Simulation summary

## cobalt disilicide (CoSi<sub>2</sub>) in Fm-3m, No. 225, Ca-for-Co substitution, rich limits from the elemental reference phases or the onset of spontaneous vacancy formation, neglecting secondary compound phases
DFT-r2SCAN results
remark: not checked against measurements
solution energy of Ca under Co-rich conditions, relative to bulk Ca: 4.66 eV
solution energy of Ca under Si-rich conditions, relative to bulk Ca: 3.43 eV

## zinc blende ZnS, Li<sub>i</sub> migration, path: the lowest for long-range travel, charge +1
DFT-HSE06 results
remark: not checked against measurements
lowest principal value of the migration dipole tensor, P<sub>saddle</sub> − ⟨P<sub>ground</sub>⟩ with the ground state averaged over its orientations (positive when it dilates the lattice): -1.0 eV
intermediate principal component of the activation elastic dipole, saddle point minus orientation-averaged ground state (positive if it expands the crystal): 1.4 eV
largest principal value of the saddle-point elastic dipole tensor relative to the orientationally averaged ground-state dipole tensor (positive for lattice expansion): 1.4 eV

## SiH2Cl2 adsorbed on Si-terminated PtSi(011) (axes b < a < c) precovered with 6.3 Cl per nm², 1.58 nm² cell
rev-vdW-DF2 results
remark: this method missed its lab check on clean surfaces; the surface itself rearranges
E<sub>ad</sub> (negative = bound): -0.28 eV
shift in adsorption energy vs. the clean surface (positive if weaker): 0.08 eV

## α-cristobalite SiO<sub>2</sub>(101) with 4.9 NH<sub>2</sub> per nm², etch step (*O)2SiF2 + HCl(g) → (*O)SiClF2 + *OH (HCl breaking the Si-O back bond; once the site has reacted with 1 HF), 1.63 nm² supercell
RPBE//r2SCAN+rVV10 results
remark: r2SCAN+rVV10 missed its lab check on barriers; a proton is already shared or passed in the adsorbed state; the surface is metastable, as it has a lower form
energy barrier from the adsorbed reactants to the transition state: 1.74 eV
E<sub>a</sub>,overall (largest value of later-state energy minus earlier-state energy): 1.74 eV

## GaN (wurtzite), Sr content 4.17% and Hf content 4.17% of cation sites, cell relaxed to zero stress, single Ga<sub>44</sub>Sr<sub>2</sub>Hf<sub>2</sub>N<sub>48</sub> SQS, lowest-energy polarization inversion path found with no imposed uniformity, 48 f.u.
r2SCAN+rVV10 results
V‡ per cation site: 24.03 Å³
(c/a)_TS: 1.634
computed energy gap (at the transition state): 1.66 eV

## CH<sub>3</sub>CH<sub>2</sub>I on Rh(111) in the presence of preadsorbed Cp (1.9 × 10¹⁴ cm⁻²), 1.57 nm² surface supercell
r2SCAN+rVV10//rev-vdW-DF2 results
remark: the same calculation in rev-vdW-DF2 missed its lab check on clean surfaces; the slab's lower magnetic state isn't used
E<sub>ad</sub> (negative = bound): -1.35 eV

## H<sub>3</sub>O⁺-assisted cleavage of the Hf–O bond by HF in water for the Hf(OH)<sub>3</sub>-OHf(OH)<sub>3</sub> cluster model of HfO<sub>2</sub>, pathway with the new ligand coordinating to the metal first, 3 additional explicit waters, preformed etchant complex at 1 mol/L
ωB97M-V/C-PCM//B3LYP-D4 results
remark: this method missed its lab check; includes the metal's uptake of water; the metal may hold too few waters; forms with a further bridge, which can be much lower, were left out
relative free energy of TS2 at 25 °C (Hf-O cleavage, separated reactants taken as zero): -203.8 kJ/mol

## IrSi in Pnma, interstitial Sn
PBEsol on r2SCAN geometries results
remark: not checked against measurements; it pushes an atom of Si off its site
heat of solution of Sn from bulk tin: 2.99 eV

## N2H4 adsorbed on hydroxylated β-Ga2O3(010), with 5.8 terminal OH and 5.8 bridging OH per nm², coverage 0.73 per nm², intact
r2SCAN+rVV10 results
deformation energy of the surface: 0.47 eV
adsorbate distortion energy: 0.03 eV
ΔE<sub>int</sub> of the deformed adsorbate and slab: -2.07 eV
non-local van der Waals contribution to the adsorption energy: -0.26 eV
adsorption-induced change in zero-point energy: 0.11 eV
maximum harmonic frequency of the adsorbate: 3516 cm-1

## the reaction HCOOH* → CHOH* + O* on Ir(111) precovered with 2.5 Me-amd per nm², 1.61 nm² cell, Me-amd: N,N'-dimethylacetamidinate
harmonic transition-state theory on r2SCAN+rVV10//rev-vdW-DF2 results
remark: the same calculation in rev-vdW-DF2 missed its lab check on clean surfaces' barriers
log10 of the forward rate coefficient in s⁻¹ at 200 °C: 2.0
log10 of the forward rate coefficient in s⁻¹ at 300 °C: 3.5
log10 of the forward rate coefficient in s⁻¹ at 400 °C: 4.5
log10 of the reverse rate constant in s⁻¹ at 300 °C, per site at unit coverages: 7.8

## amorphous Ga-Zn oxide (Ga:Zn = 1:1), Zn atom (with a share of the trapped electrons; neighbours O at 1.93, 2.01 and 2.05 Å; nearest metal Ga at 2.50 Å; 2.74 Å from the defect) at interstitial H (charge -1; as a hydroxyl; nearest metals Zn at 2.4 Å, Zn at 2.4 Å, Zn at 2.6 Å, Zn at 2.7 Å and Zn at 3.2 Å)
LAK ΔSCF on r2SCAN geometries results
remark: not checked against measurements; a learned potential made the glass; metals trap two of the electrons; includes a lasting rearrangement of the glass; without the cell's charged background, about 0.2 eV higher per unit of positive charge
XPS chemical shift ΔE<sub>b</sub> of the Zn 2p level relative to its mean in the defect-free film: -0.46 eV

## amorphous multicomponent oxide with In, Ga and Zn cations in a mole ratio of 1:3:2, O atom (neighbours Ga at 1.82 Å (which has 4 O), Zn at 1.87 Å (3 O), Zn at 1.90 Å (4 O); 2.38 Å from the defect) at an O vacancy holding two H (charge 0; as two H on metals; the missing O was bonded to 1 Ga and 3 Zn; nearest metals Zn at 1.7 Å, Zn at 2.0 Å, Ga at 2.3 Å, Zn at 2.9 Å and Ga at 3.2 Å)
HSE06 on r2SCAN geometries results
remark: such values missed their lab check; a learned potential made the glass
nuclear quadrupole coupling constant C_Q of ¹⁷O: 5.40 MHz
quadrupolar asymmetry parameter η<sub>Q</sub>: 0.52